Within ωB97M-V//r²SCAN+rVV10, GeBr4 adsorbed on the hydroxylated α-Al2O3 (0001) surface (15.3 bridging OH nm⁻²) (molecularly adsorbed at 0.73 per nm²) (remark: not checked against measurements) is found to have an E_ads (negative for stable adsorption) of -0.59 eV. NO adsorbed on Si-terminated IrSi(011) (axes b < a < c) was studied in rev-vdW-DF2 (remark: this method missed its lab check), where its adsorption energy (negative values indicate binding) equals -1.60 eV and its energy of formation from NH3(g), H2O(g) and H2(g) equals 2.62 eV.